Calculated properties

With rev-vdW-DF2, we obtain for MoOCl$_{2}$/Mo(321) (remark: some starts fell apart, so it may be short-lived) a shortest bond from adsorbate Mo to surface Mo of 2.50 Å, a shortest bond from adsorbate Cl to surface Mo of 2.52 Å, a shortest bond from adsorbate O to surface Mo of 2.07 Å, a longest Mo-Cl bond length within the adsorbate of 2.72 Å and a Mo-O bond length within the adsorbate of 2.12 Å. Calculations on MoHCp adsorbed on Mo/N-terminated β-Mo2N(001) with rev-vdW-DF2 yield a shortest bond from adsorbate Mo to surface Mo of 2.62 Å, a shortest bond from adsorbate C to surface Mo of 2.51 Å, a shortest bond from adsorbate H to surface Mo of 1.85 Å, a longest Mo-C bond length within the adsorbate of 2.34 Å, a longest C-C bond length within the adsorbate of 1.45 Å and a Mo-H bond length within the adsorbate of 1.88 Å.